{"compound": "GaSeBr", "space_group": "P3m1", "method": "DD-r2SCANH with spin-orbit coupling", "lowest direct band-to-band transition energy minus band gap in DD-r2SCANH [eV]": 0.00}
{"compound": "Co₃OF₅", "space_group": "P2₁/m", "method": "r2SCAN", "total magnetic moment per atom [μB per atom]": 0.0}
{"compound": "TiMo₂C₂", "space_group": "Pbcn", "method": "r2SCAN", "total magnetic moment per atom [μB per atom]": 0.0}
{"compound": "Mg₂SnGeP₄", "space_group": "I4̄", "method": "r2SCANh", "calculated minimum direct energy gap [eV]": 2.35, "ρ [g cm⁻³]": 3.23, "decomposition energy (negative if stable) [meV atom⁻¹]": 6}